First-principles data

Formula, Space group, Case, Theory, Remark, Result
VAlO3(100) surface, P2_1/m, film 19.6 angstroms in thickness, HISS, not the ground state, electron affinity 3.44 eV
AuInSb(11-20) surface, P3m1, film 8.1 angstroms in thickness, r2SCAN+SOC, doubtful: it includes the strain energy of another functional's geometry, surface formation energy 0.64 J m⁻²
2H-tin(IV) sulfide, P-3m1, "substitutional tellurium impurity at the sulfur site, 1/18 substitution", r2SCAN+D3(BJ), -, substitution energy E_sub 0.95 eV
BaSr3Pd, I4mm, -, r2SCAN+SOC, -, N(E) within ~0.4 eV of EF 0.736 states/eV per atom
Ge4SiC, I-4m2, "neutral native silicon interstitial, simulation box of 30 atoms", HISS, -, N(E) within ~0.4 eV of EF 0.006 states/eV per atom
Ta3Mo2Cr3N4, P4mm, "neutral molybdenum-on-chromium antisite defect (14-fold site), simulation box of 48 atoms", r2SCAN meta-GGA, -, N(E) within ~0.4 eV of EF 0.304 states/eV per atom; spin polarisation of the electronic states near the Fermi level 5.61 %; M_tot per cell 7.939 Bohr magnetons; maximum spin magnetic moment on a single atom 2.342 Bohr magnetons
α-lead(IV) oxide, Pbcn, "substitutional fluorine impurity at the oxygen site, 1/16 substitution", HSE06 hybrid DFT, -, computed energy separation between the highest filled and lowest empty states 0.000 eV
Sb4Se3, R-3m, "neutral vacant selenium site (6-fold site), simulation box of 28 atoms", HSE06+D3(BJ), -, computed energy separation between the highest filled and lowest empty states 0.000 eV
Au3Sn2Bi, P21/m, "(100) surface, 14.4 Å film", r2SCAN+SOC, doubtful: it includes the strain energy of another functional's geometry, surface formation energy 0.42 J m⁻²
TiRuFeAl(110) surface, F-43m, film 4.2 angstroms in thickness, LDA+SOC, doubtful: it includes the strain energy of another functional's geometry, surface formation energy 2.64 J m⁻²
AuAsTe4, C2/m, -, DFT (PBEsol), -, N(E) within ~0.4 eV of EF 0.512 states/eV per atom
Co4Ga3Ge, P4/mmm, "Ir substituting for Co (8-fold site), 1 in 16", DFT (PBEsol), -, substitution energy E_sub -0.03 eV
In2SnMoO8(100) surface, Cmmm, film 10.0 angstroms in thickness, r2SCAN meta-GGA, -, average distance from each atom to its closest neighbor 1.951 Å; separation of the film's two opposite outermost atomic planes 9.555 Å; minimum interatomic distance 1.781 Å
Sn3Ge7Si2, Cm, -, HSE06 hybrid DFT, "doubtful: the average over energy may be far from the value at the Fermi level itself, and can even change the other way", N(E) within ~0.4 eV of EF 0.013 states/eV per atom
GaAlBAs3(100) surface, Imm2, film 9.4 angstroms in thickness, r2SCAN meta-GGA, -, ionization potential (IP) 4.88 eV
AuInBi, P3m1, -, HSE12s, -, N(E) within ~0.4 eV of EF 0.355 states/eV per atom
PtPbAsO6, P312, "neutral lithium at an interstitial site, supercell size: 27 atoms, reference: pure elements", r2SCAN+rVV10, doubtful: it includes the strain energy of another functional's geometry, E_form -3.29 eV
In5P3Sb2, C2, "(100) surface, 14.5 Å film", DFT-LDA, -, electron affinity 3.62 eV
Sr2Ca2SbBiO(100) surface, I4mm, film 9.5 angstroms in thickness, vdW-DF3-opt2, -, electron affinity 2.94 eV
Mg2YCu2Ge2, R-3m, -, DFT-LDA, -, N(E) within ~0.4 eV of EF 0.217 states/eV per atom
Mo3Ru, Pm-3n, "substitutional cobalt impurity at the ruthenium site, 25% Co-doped", DFT (PBEsol), -, N(E) within ~0.4 eV of EF 1.104 states/eV per atom; spin polarisation of the electronic states near the Fermi level -1.01 %; M_tot per cell 0.508 Bohr magnetons; maximum spin magnetic moment on a single atom 0.335 Bohr magnetons
VCo3, Pm-3m, "substitutional aluminum impurity at the vanadium site, 1/8 substitution", r2SCAN+rVV10, -, N(E) within ~0.4 eV of EF 0.853 states/eV per atom
PtTe(101) surface, P4_2/mmc, film 13.6 angstroms in thickness, optB88-vdW, doubtful: it includes the strain energy of another functional's geometry, surface formation energy 0.63 J m⁻²
WMo2Cr, P4/mmm, -, DFT (PBEsol), doubtful, N(E) within ~0.2 eV of EF 0.625 states/eV per atom; ⟨vF⟩ 4.122 10⁵ m/s
Sr6MgAg, I4/mmm, -, MACE-MPA-0 (machine-learned potential), -, minimum optical phonon frequency ω_min at the Γ point (imaginary modes negative) 35.27 cm-1
AgAl7, R-3m, "substitutional gallium impurity at the aluminum site (site 1 of 4), 1/28 substitution", r2SCAN meta-GGA, -, cell length a 2.857 Å; c-axis lattice parameter 54.73 Å; average bond length at the dopant site (12 nearest neighbors) 2.843 Å; change in cell volume per atom 0.118 %
Fe5Pt2Pd2Ni, P4mm, -, HSE06 hybrid DFT, -, N(E) within ~0.2 eV of EF 0.421 states/eV per atom; spin polarisation of the electronic states near the Fermi level -50.77 %; maximum spin magnetic moment on a single atom 3.425 Bohr magnetons
ScV4Ru5(101) surface, P4/mmm, film 11.8 angstroms in thickness, HSE06 hybrid DFT, -, N(E) within ~0.2 eV of EF 0.573 states/eV per atom
ordered ZnSe0.125Te0.875, Cm, "neutral native zinc interstitial, supercell size: 32 atoms, reference: pure elements", DFT-LDA, doubtful: it includes the strain energy of another functional's geometry, E_form 1.70 eV
Mg2Pb3Se3S2, Imm2, -, DFT (PBEsol), -, effective mass of electrons 0.24 m0
Sc2C (discandium carbide), P-3m1, "(10-10) surface, film 14.2 angstroms in thickness", MS-PBEl, doubtful: it includes the strain energy of another functional's geometry, surface formation energy 1.55 J m⁻²
Sr2HfS4, Pbam, -, HSE06 hybrid DFT, -, computed energy gap 2.44 eV